DFT results

| formula | space group | system | theory | remark | defect formation energy [eV] |
|---|---|---|---|---|---|
| monoclinic Pb5S2Se2Te | Cm | neutral Se-site vacancy (site 2 of 2), 30-atom supercell, referenced to the pure elements | HSE06 | doubtful: it includes the strain energy of another functional's geometry | 2.4 |
| orthorhombic intermetallic FePtPdNi | Amm2 | neutral Pt antisite on the Ni site (site 1 of 2), 32-atom supercell, referenced to the pure elements | r2SCAN | - | -0.2 |
| ZrTi3Fe4 | P4/mmm | neutral Zr-on-Fe antisite, 32-atom cell, from the pure elements | HSE06 | doubtful: it includes the strain energy of another functional's geometry | 3.4 |
| ThCo9Si2 | I41/amd | neutral Si vacancy, 24-atom cell, from the pure elements | PET-OMat-S (machine-learned potential) | - | 3.2 |